When columbite-type CaNb2O6 is calculated with r²SCAN, the mass density is 4.72 g/cm^3, the formation energy with respect to competing phases is -34 meV/atom and the cohesive energy Ec is 6.68 eV/atom. Experimentally, it has a density of 4.78 g/cm³ (orthorhombic, single crystal, X-ray density, X-ray diffraction).

When Mg3Mo2O7 (Cc) is calculated with r2SCAN+U (remark: the magnetic order is undecided), the net spin moment is 0.33 μB/atom.

When TiGeO4 (Cmmm) (temperature: 300) is calculated with r²SCAN, the lattice thermal conductivity κL in the c direction at 300 K from the phonon BTE with the r2SCAN functional is 27.62 W/(m·K).

We ran isotropic Eliashberg theory in r2SCAN on CuS2 (#58) and found that its isotropic Migdal–Eliashberg critical temperature is 0.5 K. Experimentally, CuS2 (pyrite, Pa-3) has a superconducting temperature of 1.5 K (single crystal, electrical resistivity).

When MgAl10GeN12 (#111) is calculated with HSE06, the formation enthalpy is -1.32 eV/atom.

We ran r²SCAN on Co5Ni7 (#65) and found that its average volume per atom is 10.6 Å^3/atom.

When K2NaAlP2 (#72) is calculated with Boltzmann equation in the hybrid HSE06, the relative coherence contribution to the lattice thermal conductivity at 300 K (BTE, HSE06) is 6.34 %, the lattice thermal conductivity anisotropy ratio κ_max/κ_min at 300 K (BTE, HSE06) is 2.23, the HSE06-BTE phonon thermal conductivity at 300 K, minimised over all directions is 1.58 W/(m·K), the mean frequency-normalised phonon linewidth at 300 K from HSE06 Boltzmann transport is 2.04 % and the directionally averaged HSE06 κL at 300 K is 2.48 W/(m·K).

We ran HSE06 on NdSiSe3 (#14) (remark: 4f levels left out) and found that its computed direct band gap is 2.87 eV and its computed band gap in the presence of spin-orbit coupling is 2.71 eV.

We ran r²SCAN on PrGaO3 (Pnma) and found that its mass density is 7.34 g/cm^3 and its formation energy with respect to competing phases is -11 meV/atom. In experiments on it, the density is 7.399 g/cm³ (perovskite, from unit-cell volume).

We ran r2SCAN, from the optical spectrum on Hf7N8 (#2) (wavelength: 633, thickness: 10) and found that its free-carrier plasma energy is 4.95 eV.

We ran r2SCAN+DMFT at 600 K with no U on the anions, paramagnetic, from the conductivity under 0.5 eV on MgTi3N4 (#65) and found that its effective plasma frequency ωp from the DMFT optical spectral weight below 0.5 eV is 5.10 eV.

When Sr2AuN (Cmcm) is calculated with r²SCAN, the shear modulus μ is 25 GPa and the tensile modulus is 64 GPa.